First-principles data

Q: What does r²SCAN give for Li_In in corundum-type In2O3 (space group R-3c, No. 167) (1 of 12 replaced)?
A: The total spin moment ms of the cell is 2 Bohr magnetons and the max. atomic spin moment ms is 0.374 Bohr magnetons.

Q: What does r²SCAN give for Ta_Ca in CaO6V2 (space group C2/m, No. 12) (16.7% Ta-doped)?
A: The total spin moment ms of the cell is 3 Bohr magnetons and the max. atomic spin moment ms is 0.722 Bohr magnetons.

Task: estimate the LMBJ result for Si_N in H6NC2OCl (space group P21/m, No. 11) (1 of 4 replaced).
Answer: total spin moment ms of the cell 1 Bohr magnetons and max. atomic spin moment ms 0.414 Bohr magnetons

Task: estimate the r2SCAN+D3(BJ) result for Sn_V in Ca3O8V2 (space group C2/m, No. 12) (1 of 8 replaced).
Answer: total spin moment ms of the cell 1 Bohr magnetons and max. atomic spin moment ms 0.762 Bohr magnetons

Q: What does AM05 give for Bi substituting for Te (site 2 of 3) in Zn4STe3 (space group P3m1) (1 in 12) (remark: doubtful: the moment doesn't fit the electron count, so bands are partly filled on this k-mesh)?
A: The total spin moment ms of the cell is 0.550 Bohr magnetons and the max. atomic spin moment ms is 0.232 Bohr magnetons.

Task: estimate the r²SCAN result for Cl substituting for S (site 3 of 5) in Mo4S5Se2Te (space group P3m1) (1 in 15) (remark: doubtful: the moment doesn't fit the electron count, so bands are partly filled on this k-mesh).
Answer: total spin moment ms of the cell 0.680 Bohr magnetons and max. atomic spin moment ms 0.171 Bohr magnetons

Q: What does r²SCAN give for F substituting for O (5-fold site) in Rb3FeO3 (space group C2/m) (1 in 12)?
A: The total spin moment ms of the cell is 1 Bohr magnetons and the max. atomic spin moment ms is 3.685 Bohr magnetons.

Task: estimate the GGA-PBEsol result for In_Ta in M'-O4TaY (space group P2/c, No. 13) (1 of 4 replaced).
Answer: total spin moment ms of the cell 2 Bohr magnetons and max. atomic spin moment ms 0.505 Bohr magnetons

Q: What does r²SCAN give for a neutral V-on-Mg antisite (site 2 of 3) in CaMg6VO8 (space group P4/mmm) (32-atom cell)?
A: The total spin moment ms of the cell is 9 Bohr magnetons and the max. atomic spin moment ms is 2.385 Bohr magnetons.

Task: estimate the GGA-PBEsol result for As_Se (next to 4 Zn) in Cd2SSe3Zn2 (space group P3m1, No. 156) (1 of 12 replaced) (remark: doubtful).
Answer: total spin moment ms of the cell 0.488 Bohr magnetons and max. atomic spin moment ms 0.101 Bohr magnetons

Task: estimate the GGA-PBEsol result for neutral V_B in B2CuO6Sn (space group P-1, No. 2) (calculated in a cell of 30 atoms).
Answer: total spin moment ms of the cell 2 Bohr magnetons and max. atomic spin moment ms 0.826 Bohr magnetons

Q: What does r²SCAN give for In_Cd (site 2 of 3) in CdTe2Zn (space group P3m1, No. 156) (11.1% In-doped)?
A: The total spin moment ms of the cell is 0.914 Bohr magnetons and the max. atomic spin moment ms is 0.190 Bohr magnetons.

Q: What does vdW-DF2 give for N_Se in AgIn5S4Se4 (space group P-42m, No. 111) (1 of 8 replaced)?
A: The total spin moment ms of the cell is 0.966 Bohr magnetons and the max. atomic spin moment ms is 0.431 Bohr magnetons.

Task: estimate the r²SCAN result for P_S in Cs2PdS2 (space group Immm, No. 71) (1 of 14 replaced).
Answer: total spin moment ms of the cell 1 Bohr magnetons and max. atomic spin moment ms 0.328 Bohr magnetons

Task: estimate the r²SCAN result for Na_Ce in ceria (CeO2) (1 of 16 replaced).
Answer: total spin moment ms of the cell 3 Bohr magnetons and max. atomic spin moment ms 0.303 Bohr magnetons

Q: What does rVV10 give for neutral Se_Ga (site 4 of 4) in Ga2SeTe (space group P-1, No. 2) (calculated in a cell of 32 atoms)?
A: The total spin moment ms of the cell is 1 Bohr magnetons and the max. atomic spin moment ms is 0.301 Bohr magnetons.